Task: estimate the ωB97X-D3(BJ) result for the homogeneous gas reaction in which Al(CH3)2Cl and SiCl4 swap ligands to yield Al(CH3)Cl2 and SiCl3CH3.
Answer: R_Al–C (reacting bond in reactant 1) 1.94 Å, Al-C Mayer BO (reacting bond, reactant 1) 1.10, Hirshfeld stockholder charge of the first reactant's aluminum atom 0.58 e, Si–Cl bond length (reacting bond, second reactant) 2.02 Å, second-reactant Mayer bond order for the Si–Cl bond that undergoes reaction 1.25 and net atomic charge of Si in the second reactant from Hirshfeld analysis 0.34 e

Q: What does RPBE-D3//r2SCAN+rVV10 give for N2H4 on clean anatase TiO2(101) (coverage 0.86 per nm², intact)?
A: The ΔE_ads (negative means binding) is -1.28 eV.

Task: estimate the RPBE on r2SCAN+rVV10 geometries result for a shorted capacitor of polar (Pca21) Hf0.5Zr0.5O2 (111) between Cu(111) electrodes (6 cation planes thick, ordered alloy, fcc Cu strained to fit the film, abrupt single-domain model, polarization counted from cubic fluorite) (remark: not checked against measurements; the electrode is strained by up to 5.7%).
Answer: E⊥ in the film (normal to the film plane, negative if opposing P) -0.8 MV/cm

Q: What does DFT-HSE06 give for Nb incorporated on the Hf sublattice in m-hafnium(IV) oxide (charge -1, spin 1, about C1 symmetry, nucleus: Hf with 7 O at 2.05 to 2.26 Å, 3.39 Å from the atom with the most spin)?
A: The net unpaired spin inside the atomic Voronoi polyhedron is 0.009 electrons and the d contribution to the site's PAW-sphere spin magnetisation is 0.007 electrons.

Task: estimate the optB88-vdW//rev-vdW-DF2 result for the reaction Ru(CH2CHCHCH2)(PhEt)* + O* → Ru(CH2CHCHCH2)* + cyclo[C(CH2CH3)(O)CHCHCHCHCH]* on Ru(0001) (PhEt: ethylbenzene) (remark: the same calculation in rev-vdW-DF2 missed its lab check; the path may rise further; only an estimate, as no saddle converged).
Answer: E_act vs. separately adsorbed reactants 1.69 eV

Task: estimate the ωB97M-V/SMD//B3LYP-D4 with no outer waters and a literature proton hydration energy result for the formation of neutral [PtCl(OH)(H2O)2] and H⁺ from the [PtCl(H2O)3]⁺ cation in water (remark: this method missed its lab check; the method's mean absolute error on like measurements is 4.1 log units).
Answer: pK_a at 25 °C -0.6 and ΔG° of reaction at 25 °C -3.5 kJ mol⁻¹

Q: What does harmonic transition-state theory on RPBE//rev-vdW-DF2 give for the reaction Mo((CH3)3CN)* → Mo(CH3C(CH2)(CH3)N)* + H* on Mo(111)?
A: The log10 k_fwd (s⁻¹) at 200 °C is 4.5, the log10 k_fwd (s⁻¹) at 300 °C is 6.0, the log10 k_fwd (s⁻¹) at 400 °C is 7.0 and the log10 of the reverse rate constant in s⁻¹ at 300 °C, per site at unit coverages is 5.4.

Q: What does HSE06 on r2SCAN+rVV10 geometries give for the 180° domain wall on (11-20) in wurtzite BeO (the armchair inversion boundary, at -4% biaxial strain across the polar axis) (remark: not checked against measurements)?
A: The wall energy is 285.3 mJ/m² and the energy barrier for domain-wall motion by one step, per unit area is 384.8 mJ/m².

Task: estimate the CCSD(T)//PBE0-D3(BJ) result for the gas-phase reaction Si2H6 + HF → SiH3F + SiH4 (remark: not checked against measurements).
Answer: ΔH_rxn at 298 K -126.5 kJ mol⁻¹

Q: What does DFT-PBEsol give for rutile TiO2 with 1 Ti replaced by Er and 1 by Ta in a supercell of 8 formula units (lowest arrangement found, stress-free, space group Cm, the ideal rutile cell's axes a ≤ b) (remark: not checked against measurements)?
A: The lattice constant a is 4.692 Å, the lattice constant b is 4.692 Å, the lattice constant c is 3.020 Å, the V per formula unit is 33.22 Å3 and the greatest deviation of any interaxial angle from 90° is 1.8 °.

Task: estimate the HSE06 ΔSCF on r2SCAN+rVV10 geometries result for a C atom (in C2H5O; bonded to 3 H and C) of reacted MeCHO (turned into C2H5O (with H from the slab, on Si)) on H-covered Si(100)-p(2×1) with all dimers doubly occupied (one H per dimer Si) (coverage 0.85 per nm²) (remark: not checked against measurements; other products may be lower).
Answer: core-level C 1s binding-energy shift (relative to C bonded to 3 H and C in gaseous MeCHO) -1.85 eV

Task: estimate the DFT-r2SCAN result for interstitial H near the interface of HfO2/SiO2 on Si0.75Ge0.25(001) strained to Si (1.6 Å into the amorphous SiO2 from interface 1, the upper (001) face of Si0.75Ge0.25 against SiO2, bonded to 1 O at charge +1, bonded to 1 Si at charge -1, Fermi level at the VBM of Si0.75Ge0.25, against H2 molecules) (remark: one site in one model; a lower state of another sort isn't counted; not checked against measurements).
Answer: defect formation energy in charge state 0 2.32 eV

Task: estimate the ωB97M-V//PBE0-D3(BJ) result for the gas-phase reaction BMe2(NEtMe) → BMe2 + NEtMe (remark: not checked against measurements).
Answer: bond dissociation enthalpy (BDE) at 298 K 517.4 kJ mol⁻¹, Gibbs free energy of reaction at 298 K and 1 bar 458 kJ mol⁻¹, Gibbs free energy of reaction at 500 K and 1 bar 416 kJ mol⁻¹ and Gibbs free energy of reaction at 700 K and 1 bar 375 kJ mol⁻¹

Task: estimate the TASK on r2SCAN+rVV10 geometries result for 2H-phase WSe2 (P63/mmc) with 4.17% Nb-for-W substitution (dopant concentration 6.7×10²⁰ cm⁻³) (bulk layered crystal, periodic array of neutral dopants, at the undoped r2SCAN+rVV10 lattice, no spin-orbit coupling) (remark: the same calculation in HSE06 missed its lab check; the sampled k-points may miss some valleys).
Answer: optical mass of the pristine host at the same hole density with compensating jellium 0.817 m_e and unscreened plasma energy of the pristine host with as many holes and a uniform compensating background charge 1.06 eV

Q: What does r2SCAN+rVV10 give for polar orthorhombic (Pca21) ZrO2 with Lu on 6.25% of the cation sites and Nb on 6.25% of the cation sites (stress-free, one quasi-random Zr28Lu2Nb2O64 cell) (remark: not checked against measurements)?
A: The B_VRH is 205 GPa and the Hill average of the shear modulus, μH is 107 GPa.

Q: What does HSE06-D3(BJ)//r2SCAN+rVV10 give for clean In2O3(111), bixbyite (D5_3) structure (1.78 nm² cell)?
A: The valence band maximum of the slab relative to vacuum is -7.19 eV and the conduction band minimum of the slab relative to vacuum is -4.80 eV.